DFT results

crystal, system, functional, remark, high-frequency dielectric constant perpendicular to the c axis, "electronic contribution-only relative permittivity ε∞,33, 3 ∥ c"
"calcium- and hafnium-codoped wurtzite AlN, with 25% and 25% of cation sites occupied, respectively", "fully relaxed, single Al24Ca12Hf12N48 SQS", PBEsol, the same calculation in r2SCAN+rVV10 missed its lab check, 5.68, 5.96
"sodium- and gallium-codoped wurtzite ZnO, with 25% and 25% of cation sites occupied, respectively", "fully relaxed, single Zn24Na12Ga12O48 SQS", HSE06, the same calculation in r2SCAN+rVV10 missed its lab check, 3.34, 3.38
"zinc- and hafnium-codoped wurtzite Al0.67Sc0.33N, with 4.17% and 4.17% of cation sites occupied, respectively", "fully relaxed, single Al28Sc16Hf2Zn2N48 SQS", r²SCAN, the same calculation in r2SCAN+rVV10 missed its lab check, 5.14, 5.42
wurtzite-phase ZnO, "film orientation (0001), biaxial strain ε = 0%", r²SCAN, the same calculation in r2SCAN+rVV10 missed its lab check, 4.34, 4.40
"GaN (wurtzite), Sc content 25% of cation sites", "(0001) film, equibiaxial strain 0%, one SQS realization, cell contents Ga36Sc12N48", PBEsol, the same calculation in r2SCAN+rVV10 missed its lab check, 6.15, 6.35
wurtzite AlN with Si on 6.25% of the cation sites and compensating vacancies on 2.08% of the cation sites, "(0001) film at +2% biaxial strain, one quasi-random Al44Si3N48 cell", LDA, the same calculation in r2SCAN+rVV10 missed its lab check, 4.53, 4.70
"Al0.83Sc0.17N (wurtzite), Ga content 33.3% of cation sites", "fully relaxed, single Al24Ga16Sc8N48 SQS", LDA, the same calculation in r2SCAN+rVV10 missed its lab check, 5.30, 5.50
"Mg-substituted wurtzite AlN, 18.8% on cation sites, with 6.25% of N sites vacant to compensate", "fully relaxed, single Al39Mg9N45 SQS", LDA, the same calculation in r2SCAN+rVV10 missed its lab check, 4.82, 5.21
"zinc- and tantalum-codoped wurtzite AlN, with 4.17% and 2.08% of cation sites occupied, respectively", "fully relaxed, single Al45Zn2TaN48 SQS", HSE06, the same calculation in r2SCAN+rVV10 missed its lab check, 4.26, 4.47
wurtzite-structure Al0.67Sc0.33N with 18.8% cation-site occupancy by hafnium and 6.25% charge-compensating metal-site vacancies, "fully relaxed, single Al20Sc16Hf9N48 SQS", r2SCAN+rVV10, this method missed its lab check, 5.61, 6.20
"Al0.75Sc0.25N (wurtzite), Gd content 12.5% of cation sites", "fully relaxed, single Al30Sc12Gd6N48 SQS", HSE06, the same calculation in r2SCAN+rVV10 missed its lab check, 4.95, 5.15
"magnesium- and germanium-codoped wurtzite AlN, with 8.33% and 8.33% of cation sites occupied, respectively", "fully relaxed, single Al40Mg4Ge4N48 SQS", r2SCAN+rVV10, this method missed its lab check, 4.32, 4.52
"GaN (wurtzite), Sc content 33.3% of cation sites", "(0001) film, equibiaxial strain -1%, one SQS realization, cell contents Ga32Sc16N48", LDA, the same calculation in r2SCAN+rVV10 missed its lab check, 6.12, 6.33
"sodium- and scandium-codoped wurtzite ZnO, with 4.17% and 4.17% of cation sites occupied, respectively", "fully relaxed, single Zn44Na2Sc2O48 SQS", PBEsol, the same calculation in r2SCAN+rVV10 missed its lab check, 4.88, 4.97
"Al0.75Sc0.25N (wurtzite), In content 12.5% of cation sites", "fully relaxed, single Al30Sc12In6N48 SQS", PBEsol, the same calculation in r2SCAN+rVV10 missed its lab check, 5.49, 5.78
"gallium- and lutetium-codoped wurtzite AlN, with 8.33% and 8.33% of cation sites occupied, respectively", "fully relaxed, single Al40Ga4Lu4N48 SQS", r²SCAN, the same calculation in r2SCAN+rVV10 missed its lab check, 4.51, 4.67
"AlN (wurtzite), Gd content 16.7% of cation sites", "(0001) film, equibiaxial strain +3%, one SQS realization, cell contents Al40Gd8N48", PBEsol, the same calculation in r2SCAN+rVV10 missed its lab check, 5.34, 5.49
"AlN (wurtzite), Er content 33.3% of cation sites", "fully relaxed, single Al32Er16N48 SQS", PBEsol, the same calculation in r2SCAN+rVV10 missed its lab check, 5.60, 5.76
wurtzite polymorph of ZnO with Se substituting for 2.08 of every 100 anions, Zn48O47Se cell at its equilibrium lattice parameters, LDA, the same calculation in r2SCAN+rVV10 missed its lab check, 5.21, 5.27
"AlN (wurtzite), Gd content 33.3% of cation sites", "(0001) film, equibiaxial strain 0%, one SQS realization, cell contents Al32Gd16N48", PBEsol, the same calculation in r2SCAN+rVV10 missed its lab check, 5.95, 6.01
"AlN (wurtzite), Sc content 25% of cation sites", "(0001) film, equibiaxial strain +1%, one SQS realization, cell contents Al36Sc12N48", LDA, the same calculation in r2SCAN+rVV10 missed its lab check, 5.16, 5.45
"AlN (wurtzite), Lu content 8.33% of cation sites", "(0001) film, equibiaxial strain -3%, one SQS realization, cell contents Al44Lu4N48", LDA, the same calculation in r2SCAN+rVV10 missed its lab check, 4.69, 4.94
wurtzite GaN with Mg on 6.25% of the cation sites and W on 2.08% of the cation sites, "stress-free, one quasi-random Ga44Mg3WN48 cell", r2SCAN+rVV10, this method missed its lab check, 5.48, 5.69
wurtzite-structure Al0.75Sc0.25N with 6.25% cation-site occupancy by silicon and 2.08% charge-compensating metal-site vacancies, "(0001) film, equibiaxial strain -3%, one SQS realization, cell contents Al32Sc12Si3N48", r²SCAN, the same calculation in r2SCAN+rVV10 missed its lab check, 4.76, 4.99